Simulation summary

* C2N2Te3 (Pnma), at 2 GPa: rSCAN calculated energy band gap 1.6 eV